We ran GGA-PBEsol on B2 MnPd (remark: not the ground state) and found that its lattice parameter a is 3.072 angstrom, its calculated density is 9.243 g/cm³, its ⟨dNN⟩ is 2.660 angstrom and its shortest interatomic distance d_min is 2.660 angstrom. As measured, it has a = 3.16 Å (β, CsCl type, approximate).

When a neutral O interstitial in MgHfO3 (R3c) (40-atom cell, from the pure elements) is calculated with revTPSS (remark: doubtful: it includes the strain energy of another functional's geometry), the energy of formation is 1.6 eV.

We ran r²SCAN on a V_Ti× center in tetragonal ordered Zr0.5Ti0.5HfCN (P4/mmm, #123) (32-atom cell) and found that its mean outward relaxation of the nearest neighbours around the defect is 0.147 angstrom and its maximum host-atom displacement is 0.163 angstrom.

We ran GGA-PBE on the (001) surface of rock-salt TiN (Fm-3m) (14.7 Å film) (remark: doubtful: it includes the strain energy of another functional's geometry) and found that its specific surface energy is 1.2 J m⁻².

We ran r²SCAN on an orthorhombic ordered AlP0.4As0.4Sb0.2(010) slab (Imm2, #44) (8.1 Å film) and found that its specific surface energy is 0.8 J m⁻².

When a tetragonal AgInSe2(110) slab (6.6 Å film) is calculated with PBE+D3(BJ), the VBM depth below vacuum is 5.7 eV.

We ran HSE06@PBE on a cotunnite-type BaH2(100) slab (9.9 Å film) and found that its computed Eg (direct) is 4.037 eV.

We ran GGA-PBE on tetragonal AsIn2N (P-4m2, #115) and found that its Γ-point frequency of the computational cell's topmost phonon branch is 405.2 cm-1 and its enthalpy of mixing ΔH_mix from the F-43m end members InAs and InN is 198.0 meV per atom.

We ran rev-vdW-DF2 on orthorhombic F2O2W (Cmcm, #63) and found that its lattice parameter a is 5.472 angstrom, its b lattice parameter is 5.496 angstrom, its lattice constant c is 8.618 angstrom, its calculated density is 6.506 g/cm³, its ⟨dNN⟩ is 1.822 angstrom and its mean interlayer distance is 4.309 angstrom.

When a 2D form of monoclinic MoReSe4 (Cm, #8) (1 layer) is calculated with MACE-MPA-0 (machine-learned potential) (remark: doubtful: it includes the strain energy of another functional's geometry), the formation energy per atom is -0.5 eV per atom.

We ran rigid-ion Morse (force field) on the (010) surface of MgZnO2 (Pmc21) (16.8 Å film) and found that its specific surface energy is 1.2 J m⁻².

We ran PBE+D3(BJ) on trigonal ordered CdS0.5Se0.5 (P3m1, #156) (remark: doubtful: it includes the strain energy of another functional's geometry) and found that its formation energy per atom is -0.6 eV per atom.

When rhombohedral GaO3Sc (R-3, #148) is calculated with GGA-PBEsol, the Γ-point frequency of the computational cell's topmost phonon branch is 657.8 cm-1.

We ran LDA on a trigonal Mo2W(0001) slab (P-3m1, #164) (8.2 Å film) and found that its computed band-gap energy is 0.0 eV.

We ran PBE+D3 on trigonal ordered In0.5Ga0.5S0.25Se0.75 (P3m1, #156) and found that its computed widest band gap in the vicinity of the Fermi level is 0.412 eV and its computed energy gap between occupied and unoccupied states is 0.412 eV.

When scheelite GeHfO4 is calculated with GGA-PBE (remark: doubtful: it includes the strain energy of another functional's geometry), the formation energy per atom is -2.5 eV per atom.

When a 2D form of orthorhombic O3PbSn2 (Pmmn, #59) (1 layer) is calculated with HSE06@PBE, the VBM depth below vacuum is 5.4 eV.

When monoclinic Al6MoTi (C2/m, #12) is calculated with GGA-PBE, the formation energy per atom is -0.4 eV per atom.

We ran GGA-PBE on orthorhombic AsIn4N2Sb (Pmm2, #25) and found that its calculated density is 6.117 g/cm³, its ⟨dNN⟩ is 2.378 angstrom, its lattice parameter a is 3.924 angstrom, its b lattice parameter is 8.060 angstrom, its lattice constant c is 5.871 angstrom and its mean separation ⟨d⟩ between arsenic and its 4 closest neighbors is 2.613 angstrom.

We ran GGA-PBE on a V_N× center in zinc-blende NY (32-atom cell, Y-rich) and found that its energy of formation is 0.7 eV.

When a Cr_Mo center in orthorhombic ordered W0.5Mo0.5Pt (Pmm2, #25) (1 in 8) is calculated with GGA-PBEsol, the electronic density of states near the Fermi level (within about 0.4 eV) is 0.673 states/eV per atom.

We ran r²SCAN on a V_Ru× center in hexagonal MoN2Ru (P63/mmc, #194) (32-atom cell) and found that its electronic density of states near the Fermi level (within about 0.4 eV) is 0.620 states/eV per atom.

When a 2D form of monoclinic HfSSe (Cm, #8) (2 layers) is calculated with MACE-MPA-0+D3(BJ) (machine-learned potential), the cleavage energy Ecl is 0.4 J m⁻².

We ran GGA-PBEsol on a Mn_Cu center (site 2 of 2) in kesterite-type Cu2S4SnZn (under -0.8% of biaxial strain in the (001) plane, 25% Mn) and found that its M_tot per cell is 4.094 μB and its highest spin moment of any atom is 3.724 μB.

When an In_Sn center (site 3 of 4) in orthorhombic GeSiSn (Pmm2, #25) (12.5% In) is calculated with r²SCAN, the electronic density of states near the Fermi level (within about 0.4 eV) is 0.082 states/eV per atom.

When a β-Ga2O3(100) slab (11.9 Å film) is calculated with LDA (remark: doubtful: it includes the strain energy of another functional's geometry), the specific surface energy is 0.8 J m⁻².

When the (111) surface of Zr (Fm-3m) (10.3 Å film) is calculated with r²SCAN, the electronic density of states near the Fermi level (within about 0.2 eV) is 1.639 states/eV per atom.

When tetragonal Ge2NiPtZr2 (P-4m2, #115) is calculated with r²SCAN, the CBM effective mass is 0.67 mₑ.

We ran GGA-PBEsol on a tetragonal BiNa(110) slab (P4/mmm, #123) (19.2 Å film) and found that its electronic density of states near the Fermi level (within about 0.2 eV) is 0.485 states/eV per atom.

When monoclinic ordered Ga0.25Al0.75As (Cc, #9) is calculated with MACE-MPA-0+D3(BJ) (machine-learned potential), the formation energy per atom is -0.4 eV per atom.

We ran GGA-PBE on orthorhombic ordered In0.5Ga0.5P0.75As0.25 (Amm2, #38) and found that its enthalpy of mixing ΔH_mix from the Amm2 end members In4P3As and Ga4P3As is 24.12 meV per atom.

We ran PBE+D3 on In2GaSe2S (Cm) and found that its CBM effective mass is 0.09 mₑ.